First-principles data

Within r²SCAN with HSE06 band edges, the point defect Li_{i} in MgZnO2 in Pmc21, no. 26 (an ordered alloy, in the growth that favours it most, with chemical potentials relative to the elements of -1.38 eV for Li) (remark: a lower state may be missing; the host itself is unstable; the chemical potentials are unsure; not checked against measurements) is found to have a formation energy at the VBM for charge state +1 of -1.96 eV and a midgap formation energy of -0.02 eV.

The S_{O}–Li_{Ga} center in β-gallium(III) oxide in C2/m, no. 12 (charge +1, spin 1/2, on the Ga site with 4 O at a mean 1.84 Å and the O site with 3 Ga at a mean 1.91 Å, about C1 symmetry, nucleus: Ga with 5 O at 1.93 to 2.07 Å and 1 S at 2.38 Å, 2.38 Å from the atom with the most spin) was studied in HSE06 (remark: this charge is never the stable one; the isotropic part lacks core polarization), where its A_iso(⁶⁹Ga) equals -52.8 MHz and its dipolar hyperfine coupling T(⁶⁹Ga) (A∥ = A_iso + 2T) equals -1.24 MHz.

Within PBEsol ΔSCF on r²SCAN+rVV10 geometries, a surface Al atom (bonded to 3 O, and to Cl of the adsorbate; 0.4 Å above the adsorbate-free surface's top heavy atom; Al-O 1.72 to 1.76 Å, Al-adsorbate Cl 2.20 Å) beside intact adsorbed SnCl4 on bare α-Al2O3(0001) (coverage 0.73 per nm²) (remark: its lab check passed, but had no case like this; partly dissociated, with a bond stretched by over 18%; its calibration, in a metal, may not carry over; at best metastable, as a reacted form is lower) is found to have a binding energy E_b of the aluminum 2p3/2 level with respect to the vacuum level of the surface without adsorbates (calibrated to one measured line) of 78.27 eV.

Within HSE06, a Ge vacancy near the HfO2/Ge(001) interface (3.2 Å into the Ge from interface 1, the upper (001) face of Ge against HfO2, at a site bonded to 4 Ge) (remark: one site in one model; one charge is only metastable; includes a wider rearrangement of the stack; an unsure charge correction; this method missed its lab check) is found to have an unrelaxed charge transition level (+4 → +3, initial-state geometry) with respect to the valence band top of Ge of -0.02 eV, an energy gained by relaxing the defect in charge state +3 from the geometry of charge state +4 of 0.13 eV, an unrelaxed charge transition level (+3 → +4, initial-state geometry) with respect to the valence band top of Ge of -0.32 eV, an energy gained by relaxing the defect in charge state +4 from the geometry of charge state +3 of 0.17 eV and a configuration coordinate displacement ΔQ for the +4/+3 transition of 3.3 amu^½ Å.

The Vac_{Si}–Sn_{Ge} center in zinc-blende SiGe in F-43m, no. 216 (an ordered alloy, charge 0, spin 1, about C3v symmetry, nucleus: Ge with 4 Si at 2.39 to 2.41 Å, 4.01 Å from the atom with the most spin, mean of 6 alike) was studied in PBEsol on HSE06 geometries (remark: the ground state is unsure; probably depends on the cell's size; the isotropic part lacks core polarization), where its a_iso(⁷³Ge) equals -1.60 MHz and its anisotropic ⁷³Ge hyperfine coupling constant b (A∥ = a + 2b) equals -0.75 MHz.

Within HSE06 on r²SCAN+rVV10 geometries, tetragonal HfO2:Sr,Nb (P42/nmc, 3.12% Sr and 6.25% Nb relative to all cations) (stress-free, one quasi-random Hf29Nb2SrO64 cell) (remark: the same calculation in r2SCAN+rVV10 missed its lab check; the tetragonal cell is distorted, and is tetragonal only on average) is found to have a ΔE relative to the polar Pca2_1 phase of 38.8 meV per formula unit.

Within CCSD(T) with a fixed core hole on r²SCAN+rVV10 geometries, a C atom (bonded to 3 H and C; one of 3 alike) of gaseous (tert-butyl)phosphine (PH2(tBu)) (isolated molecule) is found to have a ΔE_B(C 1s) relative to C bound to 4 H in CH4(g) of -0.28 eV.

Within RPBE ΔSCF on r²SCAN+rVV10 geometries, a W atom (in F5W; bonded to 5 F, and to Ir of the surface) of the adsorbed product of the step WF6 → WF5* + F* on bare Ir(111) (coverage 0.98 per nm²) (remark: not checked against measurements; the product may have lower forms; less sure for a transition metal in a compound) is found to have an E_B(W 4f7/2) + Φ(adsorbate-free surface) − E_B(W 4f7/2 of W bonded to 6 F in gas-phase WF6) of -5.80 eV.

The removal of one surface atom as CH4(g) on diamond(111), with one H on each top C atom, after adsorbing 2.3 H per nm² (0.88 nm² cell) was studied in RPBE//r²SCAN+rVV10 (remark: not checked against measurements; a rebuilt layer, which a real surface needn't reach; an upper bound), where its energy of removal at the most favourable site found, using surface ligands where any are needed equals 2.30 eV.

Within r2SCAN, the C_{N}–C_{B} center in h-boron nitride in P63/mmc, no. 194 (at the measured lattice, charge -1, C2v symmetry, atom: the other of the defect's two C, with 1 C and 2 B as neighbours) is found to have an ω_E (stiffest axis, all other atoms clamped) of 1173 cm-1, a ν̃_E (intermediate-stiffness axis, all other atoms fixed) of 1161 cm-1 and a ν̃_E (softest axis, all other atoms fixed) of 410 cm-1.

Within DD-PBE0 on HSE06 geometries, the Ga_{As}–C_{As} center in gallium(III) arsenide (GaAs) (charge 0, spin 1/2, about Cs symmetry, nucleus: As with 4 Ga at 2.46 to 2.48 Å, 3.79 Å from the atom with the most spin, mean of 2 alike) (remark: probably depends on the cell's size; the isotropic part lacks core polarization) is found to have an A_iso(⁷⁵As) of 18.3 MHz and a b(⁷⁵As) (anisotropic hf term, A∥ = a + 2b) of 10.4 MHz.

a free-standing Hf0.5Zr0.5O2 slab (parent phase: polar orthorhombic Pca21, orientation: (100), cation layers: 6) (polar axis c, Hf and Zr in alternate planes, 1×2 cell, bare, doped with 1 La for Hf and 1 F for O per 51 Å² cell, dopants in the outermost cation layer at the face with the lower vacuum level before doping) was studied in r²SCAN+rVV10 (remark: not checked against measurements; the doped film is only metastable; the k-mesh can miss a band edge), where its ionization energy of the face with the higher pre-doping vacuum level equals 7.58 eV, its IP (face with the lower vacuum level prior to doping) equals 6.51 eV, its EA on the side with the higher vacuum level before dopant incorporation equals 3.43 eV, its EA, face with the lower undoped vacuum level equals 2.35 eV and its theoretical electronic band gap (counting any surface states) equals 4.2 eV.